DFT-r2SCAN run on orthorhombic PdSiTe (space group Pca2_1, orthorhombic) finished: crystallographic density Dx = 7.173 g/cc, avg. NN distance rNN = 2.493 angstrom, unit-cell edge length a = 6.207 angstrom, cell parameter along the b axis = 6.322 angstrom, lattice parameter c = 6.185 angstrom, average distance from the Te site to its 4 nearest neighbors = 2.716 angstrom
rVV10 run on hexagonal SSb (space group P6_3mc, hexagonal) finished: crystallographic density Dx = 4.241 g/cc, unit-cell edge length a = 4.955 angstrom, lattice parameter c = 5.665 angstrom
DFT-PBEsol run on tetragonal FeIr4Ni4 (space group I4/mmm, tetragonal) finished: crystallographic density Dx = 15.95 g/cc, avg. NN distance rNN = 2.575 angstrom, unit-cell edge length a = 7.795 angstrom, lattice parameter c = 3.630 angstrom, average distance from the Ir site to its 12 nearest neighbors = 2.587 angstrom
DFT-r2SCAN run on TaAl2 (space group P6422) finished: crystallographic density Dx = 7.840 g/cc, avg. NN distance rNN = 2.710 angstrom, unit-cell edge length a = 4.988 angstrom, lattice parameter c = 6.927 angstrom, average distance from the Al site to its 10 nearest neighbors = 2.819 angstrom
DFT-r2SCAN run on orthorhombic Cu2Se3 (space group Immm, orthorhombic) finished: crystallographic density Dx = 6.160 g/cc, avg. NN distance rNN = 2.386 angstrom, unit-cell edge length a = 2.959 angstrom, cell parameter along the b axis = 7.376 angstrom, lattice parameter c = 8.992 angstrom, average distance from the Cu site to its 6 nearest neighbors = 2.598 angstrom
DFT-PBEsol run on monoclinic NbP2Si2Ta (space group Pm, monoclinic) (remark: doubtful: the cell's symmetry or starting geometry may have kept it from a lower structure) finished: crystallographic density Dx = 6.680 g/cc, unit-cell edge length a = 7.904 angstrom, cell parameter along the b axis = 3.173 angstrom, lattice parameter c = 8.682 angstrom, β (conventional cell) = 116.5 degrees
DFT-PBEsol run on cubic Co3CrTe4 (space group P-43m, cubic) finished: crystallographic density Dx = 7.286 g/cc, avg. NN distance rNN = 2.450 angstrom, unit-cell edge length a = 5.523 angstrom, average distance from the Co site to its 4 nearest neighbors = 2.440 angstrom
DFT-r2SCAN run on hexagonal CdNa6S4 (space group P6_3mc, hexagonal) finished: crystallographic density Dx = 2.515 g/cc, avg. NN distance rNN = 2.647 angstrom, unit-cell edge length a = 9.106 angstrom, lattice parameter c = 6.961 angstrom, average distance from the Cd site to its 4 nearest neighbors = 2.530 angstrom; vs lab value: a = 9.124, c = 6.973 Å (hexagonal)
DFT-r2SCAN run on CuCo2GaTe4 (space group I-42m) (remark: not the ground state; doubtful) finished: crystallographic density Dx = 6.413 g/cc, avg. NN distance rNN = 2.483 angstrom, unit-cell edge length a = 5.860 angstrom, lattice parameter c = 11.48 angstrom, average distance from the Co site to its 4 nearest neighbors = 2.443 angstrom
DFT-r2SCAN run on orthorhombic Ag6Pd2Ru (space group Immm, orthorhombic) finished: crystallographic density Dx = 10.73 g/cc, avg. NN distance rNN = 2.783 angstrom, unit-cell edge length a = 4.109 angstrom, cell parameter along the b axis = 8.432 angstrom, lattice parameter c = 8.585 angstrom, average distance from the Ag site to its 12 nearest neighbors = 2.860 angstrom
DFT-r2SCAN run on Zn2GeVP4 (space group I-4) finished: crystallographic density Dx = 3.934 g/cc, avg. NN distance rNN = 2.331 angstrom, unit-cell edge length a = 5.408 angstrom, lattice parameter c = 10.92 angstrom, average distance from the V site to its 4 nearest neighbors = 2.313 angstrom
DFT-HSE06 run on BaAsO3 (space group Fm-3m) finished: crystallographic density Dx = 6.689 g/cc, avg. NN distance rNN = 2.096 angstrom, unit-cell edge length a = 8.025 angstrom, average distance from the As site to its 6 nearest neighbors = 2.006 angstrom
r²SCAN+rVV10 run on ZrTiSnS6 (space group P3m1) finished: crystallographic density Dx = 3.821 g/cc, avg. NN distance rNN = 2.522 angstrom, unit-cell edge length a = 3.592 angstrom, lattice parameter c = 17.51 angstrom, average distance from the Zr site to its 6 nearest neighbors = 2.548 angstrom
DFT-r2SCAN run on rhombohedral Rh3Sn4 (space group R-3m, rhombohedral) finished: crystallographic density Dx = 9.822 g/cc, avg. NN distance rNN = 2.739 angstrom, unit-cell edge length a = 4.553 angstrom, lattice parameter c = 22.14 angstrom, Sn-site bond distance averaged over the first neighbor shell = 2.920 angstrom
DFT-r2SCAN run on rhombohedral PdF3 (palladium trifluoride) (space group R-3c, rhombohedral), +3.6% biaxial strain in the (10-10) plane finished: crystallographic density Dx = 5.026 g/cc, avg. NN distance rNN = 2.012 angstrom, minimum first-shell distance around Pd = 2.011 angstrom, first-shell Pd bond distance (max.) = 2.031 angstrom, strain component in the direction normal to (10-10) = -3.647 %
DFT-PBEsol run on orthorhombic CoNiPt2 (space group Pmm2, orthorhombic) finished: crystallographic density Dx = 16.37 g/cc, avg. NN distance rNN = 2.612 angstrom, unit-cell edge length a = 2.666 angstrom, cell parameter along the b axis = 3.622 angstrom, lattice parameter c = 16.01 angstrom
rev-vdW-DF2 run on monoclinic PtS2Se2V (space group Pm, monoclinic) finished: crystallographic density Dx = 6.681 g/cc, avg. NN distance rNN = 2.400 angstrom, unit-cell edge length a = 5.695 angstrom, cell parameter along the b axis = 3.514 angstrom, lattice parameter c = 5.813 angstrom, β (conventional cell) = 90.06 degrees
DFT-PBEsol run on monoclinic BaRb2S4Zn2 (space group C2/m, monoclinic) finished: crystallographic density Dx = 3.716 g/cc, avg. NN distance rNN = 2.628 angstrom, unit-cell edge length a = 16.36 angstrom, cell parameter along the b axis = 4.093 angstrom, lattice parameter c = 8.468 angstrom, β (conventional cell) = 116.6 degrees
DFT-r2SCAN run on orthorhombic Ba4SbSe8Y (space group Cmmm, orthorhombic) finished: crystallographic density Dx = 5.016 g/cc, avg. NN distance rNN = 2.807 angstrom, unit-cell edge length a = 7.468 angstrom, cell parameter along the b axis = 16.49 angstrom, lattice parameter c = 7.481 angstrom, Se-site bond distance averaged over the first neighbor shell = 2.739 angstrom
DFT-r2SCAN run on Y3Co3Sn (space group Cmcm) finished: crystallographic density Dx = 6.559 g/cc, avg. NN distance rNN = 2.594 angstrom, unit-cell edge length a = 4.242 angstrom, cell parameter along the b axis = 10.17 angstrom, lattice parameter c = 13.20 angstrom, average distance from the Sn site to its 4 nearest neighbors = 2.693 angstrom
r²SCAN+rVV10 run on ScB2N3 (space group P63/m) finished: crystallographic density Dx = 3.000 g/cc, avg. NN distance rNN = 1.549 angstrom, unit-cell edge length a = 4.853 angstrom, lattice parameter c = 5.893 angstrom, average distance from the Sc site to its 3 nearest neighbors = 2.050 angstrom
DFT-r2SCAN run on Sb3Al2N3P2 (space group Cm) finished: crystallographic density Dx = 4.379 g/cc, avg. NN distance rNN = 2.059 angstrom, unit-cell edge length a = 22.37 angstrom, cell parameter along the b axis = 3.464 angstrom, lattice parameter c = 5.228 angstrom, β (conventional cell) = 101.6 degrees
DFT-PBEsol run on rock-salt TlCl (space group Fm-3m), -2% biaxial strain in the (110) plane finished: crystallographic density Dx = 6.398 g/cc, avg. NN distance rNN = 3.102 angstrom, minimum first-shell distance around Tl = 3.102 angstrom, first-shell Tl bond distance (max.) = 3.169 angstrom, strain component in the direction normal to (110) = 2.215 %; vs lab value: unstrained TlCl (NaCl structure, Fm-3m): density = 6.37 g/cm³
r²SCAN+rVV10 run on monoclinic HfPtS6V (space group Cm, monoclinic) finished: crystallographic density Dx = 5.744 g/cc, avg. NN distance rNN = 2.386 angstrom, unit-cell edge length a = 13.13 angstrom, cell parameter along the b axis = 3.480 angstrom, lattice parameter c = 8.146 angstrom, β (conventional cell) = 106.7 degrees